Calculated properties

CdBe2HgTe4 in I-42m | vdW-DF2 | hole conductivity effective mass (directional harmonic mean) 0.155 m0 | Voigt–Reuss–Hill shear modulus 18.03 GPa | polycrystalline Young's modulus (Hill) 46.66 GPa | elastic constant C$_{11}$ 52.63 GPa | elastic constant C$_{12}$ 28.92 GPa | elastic constant C$_{13}$ 29.31 GPa
SrMg$_2$AuGa in I4mm, (100) surface, 8.9 Å film | TM | workfunction 3.42 eV
MoMnIrSi in F-43m, (110) surface, 8.4 Å film | PBEsol (remark: doubtful) | workfunction 4.68 eV
zinc thiogallate in P-42m, As at the S position, 1 in 16 | r2SCAN+rVV10 | total magnetization of the cell 1 μ_B | largest local magnetic moment (spin contribution) 0.400 μ_B
LaGa6Al in P4/mmm | r2SCAN+SOC | density of states within about 0.4 eV of the Fermi energy 0.319 states/eV per atom
Rb$_2$Sn$_2$O$_3$ in R-3m, neutral vacancy on the O sublattice, 28-atom cell | PBE0@PBE | computed largest gap near E$_F$ 1.630 eV | computed gap between the highest occupied and lowest unoccupied levels 1.630 eV
TaNb$_2$W$_3$ in P4/mmm | vdW-DF-cx (remark: doubtful: it includes the strain energy of another functional's geometry) | ΔH$_f$ -0.05 eV per atom
Mn$_2$Rh$_3$Ge in P-3m1 | PBEsol | bulk modulus K 218 GPa
Na$_2$LaSbTe$_2$S$_2$ in P2/m | HSEsol | CBM effective mass 0.22 m0
Ba$_3$Pt$_4$Zn$_7$ in P-1 | BEEF-vdW | density of states within about 0.4 eV of the Fermi energy 0.440 states/eV per atom
NiAgCu2 in I4/mmm, neutral Cu-on-Ag antisite, 32-atom cell | HSE06 | density of states within about 0.4 eV of the Fermi energy 0.274 states/eV per atom
perovskite manganese titanate, (001) surface, 10.2 Å film | PBEsol+DMFT (remark: not the ground state; doubtful: the cells may differ in a second way, such as a distortion that only some of them made, so their differences needn't come from the stated change) | computed band-gap energy 3.07 eV
HfRh$_2$Ga in P4/mmm, Au at the Rh position, 1 in 16 | vdW-DF3-opt1 (remark: doubtful: it includes the strain energy of another functional's geometry) | substitution energy 1.88 eV
PdGaAl in I4mm | r2SCAN | density of states within about 0.4 eV of the Fermi energy 0.229 states/eV per atom
CaMgIn in Pnma, (100) surface, 7.7 Å film | r2SCAN | computed band-gap energy 0.00 eV
RhCo$_3$ in P4/mmm | LDA (remark: doubtful: it includes the strain energy of another functional's geometry) | ΔH$_f$ 0.09 eV per atom
LaRuGe in P4/nmm | PET-OMat-S (machine-learned potential) | average volume per atom 22.4 Å3/atom
AgAu$_3$Cu$_2$Sn$_2$ in Pm, neutral vacancy on the Ag sublattice, 32-atom cell | PBEsol | density of states within about 0.4 eV of the Fermi energy 0.345 states/eV per atom
Ba$_2$IrMnO$_6$ in Fm-3m | PBEsol | largest local magnetic moment (spin contribution) 2.684 μ_B
BaTiSe3 in P3m1, (11-20) surface, 9.0 Å film | MS2 | conduction band minimum below the vacuum level 3.03 eV
K$_2$SBr$_3$Cl$_3$ in Fmm2 | r2SCAN (remark: doubtful) | hole conductivity effective mass (directional harmonic mean) 1.512 m0
Sc2GeSe in R-3m, neutral Ge vacancy, 28-atom cell | HSE06 | density of states within about 0.4 eV of the Fermi energy 0.211 states/eV per atom
LiZrRhSn in F-43m, neutral Rh vacancy, 32-atom cell, from the pure elements | PBEsol | formation energy E$_f$ 3.73 eV
AgCu5 in Amm2 | PBEsol | bulk modulus K 155 GPa